Simulation summary

We ran RPBE on HfTiNb2N4 in P2/m (remark: doubtful: it includes the strain energy of another functional's geometry) and found that its ΔEf is -1.16 eV per atom. We ran HSE06 on a two-dimensional structure of tin sulfide SnS2 (bilayer, 180° twist, S on top of S) and found that its E_vac − E_CBM is 5.07 eV. We ran rev-vdW-DF2 on MgAu3 in P63/mmc (remark: doubtful) and found that its mean density of states in a window of roughly ±0.4 eV centred on EF is 0.305 states/eV per atom. We ran PBE on Hg2PbGeO6 in R32 (2 + 2 superlattice) and found that its average volume per atom is 13.3 Å^3/atom. We ran PBEsol on monoclinic Cd4S2SeTe in Pm (SL with (m, n) = (2, 2)) and found that its crystal density is 5.371 g/cm^3, its mean distance to the closest neighbouring atom is 2.576 Å, its lattice parameter a is 7.011 Å, its lattice parameter b is 4.287 Å, its unit cell dimension c is 14.82 Å and its β angle of the conventional unit cell is 90.02 deg. When monoclinic platinum palladium selenide PtPdSe4 in P2/m is calculated with PBE (remark: doubtful: it includes the strain energy of another functional's geometry), the ΔEf is -0.30 eV per atom. When a two-dimensional structure of molybdenum telluride MoTe2 is calculated with rev-vdW-DF2, the ionization potential (IP) is 5.06 eV. We ran HSE06 on a two-dimensional structure of ordered In0.5Ga0.5S and found that its computed minimum direct band gap is 3.072 eV. When SnPb in P4/mmm (1 + 1 superlattice) is calculated with PBE (remark: doubtful: the k-mesh, or the interpolation on it, may be too coarse), the mean density of states in a window of roughly ±0.4 eV centred on EF is 0.500 states/eV per atom. We ran EAM (force field) on tetragonal Fe-Pt-Cu-Ni compound Fe2Pt4CuNi in P4/mmm (SL with (m, n) = (1, 1)) (remark: not the ground state) and found that its bulk modulus B0 is 207 GPa. We ran PBEsol on tetragonal Fe-Ni-Co compound Fe2Ni2Co in P4/m (SL with (m, n) = (1, 1)) and found that its ΔEf is -0.03 eV per atom. We ran PBEsol on GdScO3 in P3m1 (1 + 1 superlattice) and found that its net magnetic moment μ is 1.40 μ_B/atom. We ran r2SCAN on Ta2MoWCN in Pm (1 + 1 superlattice) and found that its average volume per atom is 13.0 Å^3/atom. When a sheet of MoSeTe (two layers, turned 180°, Te over Mo) is calculated with PBE+D3(BJ) (remark: doubtful), the ionization potential (IP) is 5.44 eV. We ran PET-OMat-S (machine-learned potential) on orthorhombic hafnium molybdenum vanadium oxide HfMoV2O8 in C222 (SL with (m, n) = (1, 1)) and found that its average volume per atom is 12.7 Å^3/atom. When RbAu3PBr in P3m1 is calculated with PBEsol, the bulk modulus B0 is 16 GPa.